Compound & Space group & Theory & Bulk elastic modulus [GPa] \\
\hline
tetragonal ReW2Ni12 intermetallic & I4/m, #87 & DFT-PBEsol & 269 \\
GaAlBP3 & P1 & DFT (r2SCAN) & 107 \\
GdY3C8 & Immm & MACE-MPA-0 (machine-learned potential) & 111 \\
orthorhombic ZnIn2Se2S2 & Cmm2, #35 & DFT-PBEsol & 41 \\
orthorhombic SiGe3C4 & Amm2, #38 & DFT (r2SCAN) & 184 \\
triclinic Bi2I5Br & P1, #1 & r2SCAN+D3(BJ) & 11 \\
KPtF6 & R-3m & DFT-PBEsol & 18 \\
Sr6Sb3O2 & I4/mmm & DFT-PBEsol & 43 \\